Computed values

* gaseous Co(CO)(NO)(NMe3), name: carbonyl(nitrosyl)(trimethylamine)cobalt: ωB97X-D3(BJ) Co-C distance (center to ligand) 1.790 Å, shortest Co-N distance (center to ligand) 1.714 Å, longest Co-N distance (center to ligand) 2.096 Å, smallest C-Co-N angle 110 degrees, largest C-Co-N angle 122 degrees, N-Co-N angle 127 degrees